Simulation summary

| crystal | case | theory | remark | switching barrier [meV per 5-atom cell] |
|---|---|---|---|---|
| 1L-In2S3 (α-In2Se3 type) | -1% isotropic in-plane strain, all dipoles reversed in unison, cell fixed along the path | HSE06 on r²SCAN+rVV10 geometries | not checked against measurements; not at this method's own saddle | 33.03 |